| Crystal | Space group | System | Functional | Energy relative to the unstrained structure [meV/atom] | Average of the two in-plane principal stresses (tension taken as positive) [GPa] |
|---|---|---|---|---|---|
| AlN | F-43m | +1.6% biaxial strain in the (110) plane | MEAM (force field) | 5.789 | 5.612 |